(001)-oriented HoAu2 surface (#139), 4.5 Å thick layer
functional: HISS
near-E_F spin polarization: 14.10 %
highest spin moment of any atom: 4.072 μ_B

(110)-oriented CrIr surface (#123), 5.6 Å thick layer
functional: DFT-r2SCAN
remark: doubtful: the run may have ended in a false, metastable or unconverged electronic or spin state
near-E_F spin polarization: 30.89 %
highest spin moment of any atom: 3.247 μ_B

(11-20)-oriented CoAg3Cu2 surface (#156), 6.8 Å thick layer
functional: DFT-HSE06
remark: doubtful
near-E_F spin polarization: -14.37 %

(100)-oriented Fe7Ni3 surface (#12), 6.3 Å thick layer
functional: DFT-HSE06
remark: doubtful
near-E_F spin polarization: -52.72 %